TlPbCl₂Br (Pmma) / DFT-LDA / minimum optical phonon frequency ω_min at the Γ point (imaginary modes negative) -42.41 1/cm
NaZn₃Al (P6/mmm), in the NaPt₃Al lattice / DFT (r2SCAN) / theoretical E_gap 0.00 eV
full-Heusler CrRu₂Al / MACE-MPA-0 (machine-learned potential) (remark: not the ground state) / volume per atom 13.5 Å³/atom
In₂Ga₃AlP₆ (Cm) / PET-MAD-S 1.6 (machine-learned potential) (remark: without LO-TO splitting) / highest-frequency Γ mode without LO–TO splitting 435 1/cm
Bi₂ScAlO₆ (P4/mmm), at p = 3 GPa / PET-OMAD-S (machine-learned potential) / volume per atom 11.6 Å³/atom
Hf₂GeSiO₈ (Cmm2) / optB86b-vdW / ΔHf -2.95 eV atom⁻¹
InSe, 2D sheet / DFT (PBEsol) / theoretical E_gap 1.60 eV
Mg₂SnSe₆S, 2D sheet / DFT (PBE) / theoretical E_gap 1.67 eV
NdMn₂Si₃ (I4/mmm) / DFT (PBE) / ΔHf -0.33 eV atom⁻¹
Mn₂Cu₃ (C2/m), biaxial ε∥ = +2%, (001) plane / DFT (PBEsol) / net magnetic moment μ 1.31 μB per atom
Ca4VMn2O10 (I4/mmm) / PBE+U / lattice parameter a 3.835 Å / c-axis length 26.80 Å
CuCdInO₃ (P3m1) / SCAN / electronic DOS in a window of about ±0.2 eV centered on the Fermi energy 0.367 states/eV per atom